Computed values

According to r2SCAN, substitutional O on the C site (O_C) (site 2 of 2) in dimolybdenum carbide (Mo₂C) (P3̄1m) (1 in 9) has a DOS within ~0.4 eV of EF of 0.626 states/eV per atom. At the r2SCAN level, Nb₄Ru₄C₃N (I4mm) shows a crystal density of 9.380 g/cm^3, a ⟨dNN⟩ of 2.076 Å, a lattice parameter a of 4.348 Å, a lattice parameter c of 15.47 Å, a mean interatomic distance between nitrogen and its 6 nearest neighbouring atoms of 2.171 Å and a mean interatomic distance between carbon and its 6 nearest neighbouring atoms of 2.159 Å. At the SCAN+rVV10 level, a (10-10) film of Hf6AgSb2 (about 13 Å thick (on the ordered crystal's own axes)) shows a DOS within ~0.2 eV of EF of 0.857 states/eV per atom. According to r²SCAN+rVV10, the MgLaPt₄Al₂(112̄0) surface (R3̄m) (4.3 Å film) has a calculated band gap Eg of 0.0 eV. At the PBEsol level, a neutral missing Se atom (v_Se) (next to 1 Ag) in CaLaAgSe₃ (P2₁/m) (24-atom cell, from the pure elements) shows an E_f of 3.3 eV. According to r2SCAN, CsRb₂In₉ (I4̄m2) has an average volume per atom of 35 Å^3/atom. At the rev-vdW-DF2 level, a neutral H interstitial in Na2AgP (Cmcm) (32-atom cell, from the pure elements) (remark: doubtful: it includes the strain energy of another functional's geometry) shows an E_f of 0.8 eV. According to Stillinger-Weber (force field), ZnCdHg₂S₃Se (Pm) has a bulk modulus B of 65 GPa. At the TM level, ruthenium(III) iodide (RuI₃) (R3̄) shows a DOS within ~0.2 eV of EF of 1.215 states/eV per atom. At the rVV10 level, SbSeCl (P2₁/m) shows a Hill-averaged shear modulus GH of 11.31 GPa, a Hill-averaged Young's modulus of 29.33 GPa and a polycrystalline Poisson's ratio ν (Hill average) of 0.297. At the PBEsol level, the KNaRu₂O₆(001) surface (C2/c) (13.7 Å film) (remark: not the ground state) shows a specific surface energy of 0.3 J/m^2. At the PBEsol level, the ordered Zr₀.₅Ti₀.₅O₂(001) surface (P2₁) (10.2 Å film) shows a specific surface energy of 2.5 J/m^2. At the HSEsol level, the BaCu₂Al(101̄0) surface (R3̄m) (7.4 Å film) shows a calculated band gap Eg of 0.0 eV. According to PBEsol, the Ga₃AlP₂Sb₂(112̄0) surface (R3m) (4.1 Å film) has an ionization energy of 5.3 eV. At the r2SCAN level, Ta₄HfV₃C₆ (P1) shows an average volume per atom of 12 Å^3/atom. According to SCAN, PdNi₂Ge₂Si (P4mm) has a DOS within ~0.4 eV of EF of 0.436 states/eV per atom.